First-principles data

Calculations on trigonal VSe2 (vanadium(IV) selenide) (P-3m1, trigonal) (spins alternating (10-11) planes) with rev-vdW-DF2 (remark: doubtful) yield a net spin moment of 0.0 Bohr magnetons per atom.

With DFT (PBEsol), we obtain for MnFe5Pd2 (I4/mmm) a net spin moment of 2.2 Bohr magnetons per atom.